Calculated properties

Sr5As2P6 (space group C2/m); r²SCAN+rVV10; formation energy per atom: -1.06 eV per atom
Hf4N3 (space group R3m); r²SCAN; total spin magnetic moment with spin-orbit coupling: 0.66 μB per formula unit
ErNiAl2 (space group Cmcm); r²SCAN; real part of the dielectric function at 633 nm: -1.9; absorptive part ε2 of the complex permittivity for 633 nm light: 20
CsNaVSe3 (space group Cmcm); r²SCAN+rVV10; electron effective mass me* along the c direction: 0.61 m_e; electron mass parallel to the b-axis: 4.2 m_e; electron mass parallel to the a-axis: 6.6 m_e
SrScAg2 (space group P4/mmm); r²SCAN; ε2^inter(0.5 eV): 70; ε2^inter(0.75 eV): 28; ε2^inter(1 eV): 13; ε2^inter(1.25 eV): 12; ε2^inter(1.5 eV): 7.8; ε2^inter(2 eV): 8.8
YWFe11 (space group Imm2); r²SCAN; local magnetic moment on Y: -0.33 μ_B; local magnetic moment on W: -0.71 μ_B
Rb2Ca2BiP (space group P4mm); r²SCAN+rVV10; 3p-projected electron count per P site in the occupied bands: 4.9; occupied P 3p band center relative to the valence band maximum: -0.81 eV
CsRbV2Br8 (space group R-3); r²SCAN+U+rVV10; atomic volume: 36.7 A^3/atom
PaRuAsH (space group P4/nmm); r²SCAN; mean imaginary dielectric constant ε₂ due to interband transitions at wavelengths of 800 to 2500 nm: 23
MgAg2Au9 (space group P4/mmm); r²SCAN; 4d-projected local density of states at the Fermi level per eV per silver atom: 0.031; 5d-projected local density of states at the Fermi level per eV per gold atom: 0.087
C12H16Br2CuN8 (space group C2/c); r²SCAN+rVV10; absolute value of the nuclear quadrupole coupling constant of bromine: 33.4 MHz; maximum bromine nuclear quadrupole resonance (NQR) frequency: 18.3 MHz
Th4GeAsS2 (space group P2/m); r²SCAN+rVV10; germanium electric field gradient (Vzz): 0.43 ×10²¹ V/m²; germanium electric field gradient (EFG) asymmetry parameter: 0.50; absolute value of the nuclear quadrupole coupling constant of germanium: 2.05 MHz; maximum germanium nuclear quadrupole resonance (NQR) frequency: 0.334 MHz; arsenic electric field gradient (Vzz): -0.84 ×10²¹ V/m²; arsenic electric field gradient (EFG) asymmetry parameter: 0.75
Mn3FeO8 (space group R-3m); r²SCAN+U+rVV10; in-plane (ab) hole effective mass: 1.8 m_e; c-axis hole effective mass: 47 m_e
Ta11Ga4 (space group P2/m); r²SCAN; average QTAIM atomic volume of Ta: 17.3 Å3; average QTAIM atomic volume of Ga: 16.7 Å3
Ni6InTe2 (space group I4mm); r²SCAN; mean atoms-in-molecules (AIM) charge on Ni: -0.07 e; mean atoms-in-molecules (AIM) charge on In: 0.52 e; mean atoms-in-molecules (AIM) charge on Te: -0.06 e
Rb6OsF12 (space group R-3); r²SCAN; energy above the ground-state hull: 89 meV/atom; cohesive energy per atom: 3.70 eV per atom; calculated density: 3.34 g/cm³; formation energy with SOC: -2.480 eV per atom
Fr2LiSbAt6 (space group Fm-3m); r²SCAN+rVV10; 5s-projected electron count per Sb site in the occupied bands: 2.0; occupied Sb 5s band center relative to the valence band maximum: -8.29 eV; 5p-projected electron count per Sb site in the occupied bands: 2.5; occupied Sb 5p band center relative to the valence band maximum: -3.50 eV; 6p-projected electron count per At site in the occupied bands: 5.4; occupied At 6p band center relative to the valence band maximum: -1.34 eV
YbAl2Si2O8 (space group P-3c1); r²SCAN; plasma frequency: 0.73 eV; Fermi velocity vF (rms): 1.55 ×10⁵ m/s; bulk resistivity × electron mean free path: 370 ×10⁻¹⁶ Ω m²; lowest plasma frequency ωp: 0.70 eV; ωp,max: 0.74 eV; product of bulk resistivity and mean free path (ρ0λ) along the optimal axis: 349 ×10⁻¹⁶ Ω m²
KAuAsS3 (space group C2/m); r²SCAN+rVV10 shifted to the HSE06 gap; RI at 589 nm (vibration direction 13° from a): 2.56; n (λ = 589 nm, E at 14° to c): 2.68; refractive index n along [010] at λ = 589 nm: 2.77
Y2Rh4Ga3Al (space group P-4m2); r²SCAN; average QTAIM atomic volume of Y: 15.6 Å3; average QTAIM atomic volume of Rh: 23.3 Å3; average QTAIM atomic volume of Ga: 14.8 Å3; average QTAIM atomic volume of Al: 8.3 Å3
Y4Pd3Sn (space group Pmm2); r²SCAN (remark: metallic, and in good metals electrons carry most of the heat); ratio of bulk modulus to shear modulus: 3.70; longitudinal sound velocity: 4.00 km s⁻¹; transverse speed of sound: 1.78 km s⁻¹; Debye-averaged speed of sound: 2.01 km s⁻¹; θD: 208 K; κph,min: 0.51 W/mK
YTiAs (space group P4/nmm); r²SCAN; mean imaginary dielectric constant ε₂ due to interband transitions at wavelengths of 800 to 2500 nm: 22
Fr2NaDyBr6 (space group Fm-3m); r²SCAN+rVV10 (remark: 4f levels left out); energy above the ground-state hull: 0.0 meV/atom; calculated density: 5.18 g/cm³; formation energy with SOC: -2.083 eV per atom
BaAg2GaF8 (space group P-1); r²SCAN; energy above the ground-state hull: 77 meV/atom; cohesive energy per atom: 3.98 eV per atom; calculated density: 5.30 g/cm³
CsSrGaSe3 (space group Cmcm); HSE06; calculated smallest direct gap: 2.13 eV; calculated Eg^SOC: 2.10 eV
Pd12Ag3Sb (space group P4/mmm); r²SCAN; plasma frequency: 4.14 eV; Fermi velocity vF (rms): 3.29 ×10⁵ m/s; bulk resistivity × electron mean free path: 12.0 ×10⁻¹⁶ Ω m²; lowest plasma frequency ωp: 3.87 eV; ωp,max: 4.27 eV; product of bulk resistivity and mean free path (ρ0λ) along the optimal axis: 11.4 ×10⁻¹⁶ Ω m²
TaRu2P (space group Pnma); r²SCAN; free-carrier plasma energy without interband screening: 2.13 eV; lowest principal unscreened plasma frequency: 1.96 eV; percentage of solar radiation absorbed by an opaque slab: 44 %; fraction of daylight transmitted by a 10-nm-thick film: 12 %; hyperbolic window width: 0.00 eV; mean imaginary dielectric constant ε₂ due to interband transitions at wavelengths of 800 to 2500 nm: 21
Ba2Zn5Ge3 (space group Ibam); r²SCAN; plasma frequency: 3.24 eV; Fermi velocity vF (rms): 5.20 ×10⁵ m/s; bulk resistivity × electron mean free path: 27.7 ×10⁻¹⁶ Ω m²; lowest plasma frequency ωp: 2.68 eV; ωp,max: 3.50 eV; product of bulk resistivity and mean free path (ρ0λ) along the optimal axis: 23.8 ×10⁻¹⁶ Ω m²
Cs2ZrF6 (space group P-3m1); r²SCAN; 5p-projected electron count per Cs site in the occupied bands: 5.9; occupied Cs 5p band center relative to the valence band maximum: -3.81 eV; 4d-projected electron count per Zr site in the occupied bands: 1.5; occupied Zr 4d band center relative to the valence band maximum: -1.79 eV; 2p-projected electron count per F site in the occupied bands: 5.6; occupied F 2p band center relative to the valence band maximum: -0.78 eV
Sc3Fe7B2 (space group R-3m); r²SCAN; ε2^inter(3 eV): 14; ε2^inter(5 eV): 8.6
ZrCu2P2 (space group P-3m1); r²SCAN; plasma frequency: 2.76 eV; Fermi velocity vF (rms): 6.35 ×10⁵ m/s; bulk resistivity × electron mean free path: 42.5 ×10⁻¹⁶ Ω m²; lowest plasma frequency ωp: 2.50 eV; ωp,max: 3.21 eV; product of bulk resistivity and mean free path (ρ0λ) along the optimal axis: 31.8 ×10⁻¹⁶ Ω m²
Cs2ReI4Cl2 (space group C2/m); r²SCAN+rVV10; conduction-band effective mass normal to the (001) plane: 4.3 m_e; electron mass parallel to the b-axis: 4.4 m_e